Computed values

- Ge7SiC8 (space group P3m1): rev-vdW-DF2 formation energy 0.7 eV per atom
- CsCl-type ruthenium monosilicide (space group Pm-3m): PBEsol formation energy -0.7 eV per atom; vs experimental value: RuSi (phase not stated): formation enthalpy -15.9 kcal/mol (298 K)
- MgGePAs (space group R3m): PBE formation energy -0.1 eV per atom
- molybdenum(IV) oxide (space group Fm-3m): SCAN (remark: doubtful: it includes the strain energy of another functional's geometry) formation energy -2.0 eV per atom; vs experimental value: MoO2 (P21/c): formation enthalpy -588.9 kJ/mol (298 K)
- Y3Sc2AlN6 (space group P3m1), P3m1 order with 21% unlike pairs: LDA (remark: doubtful: it includes the strain energy of another functional's geometry) formation energy -1.9 eV per atom
- Sn3Si2C3 (space group P3m1): PET-OMat-S (machine-learned potential) (remark: doubtful: it includes the strain energy of another functional's geometry) formation energy 0.4 eV per atom
- TiSi4C5 (space group I-4m2): PET-MAD-S 1.6 (machine-learned potential) formation energy -0.3 eV per atom
- Ca4GaSb (space group R-3m): PET-MAD-S 1.6 (machine-learned potential) formation energy -0.7 eV per atom
- Na3SbS4 (space group I-43m): revTPSS formation energy -0.8 eV per atom
- Pb8SSe7 (space group Amm2): rev-vdW-DF2 formation energy -0.6 eV per atom
- LaSc2S4Cl (space group P4/mmm): r²SCAN formation energy -2.2 eV per atom
- HoCr2Fe10 (space group Immm): PBE formation energy 0.0 eV per atom
- scheelite-type YVO4 (space group I41/a): PW91 formation energy -3.1 eV per atom
- ZnCd3O4 (space group Pm-3m): PBE formation energy -1.0 eV per atom
- PtPbSTe (space group R3m): PBE (remark: doubtful: it includes the strain energy of another functional's geometry) formation energy -0.2 eV per atom
- BaPtGe (space group P213): PBE (remark: doubtful: it includes the strain energy of another functional's geometry) formation energy -0.9 eV per atom